Simulation summary

- GaN(10-10):NH2,H (one NH2 per top Ga, one H per top N) with 2.0 NH2 nm⁻² → Cl, 0.99 nm² cell: rev-vdW-DF2//r2SCAN+rVV10 shift of the vacuum level from the unmodified surface (against the potential deep in the slab) 0.80 eV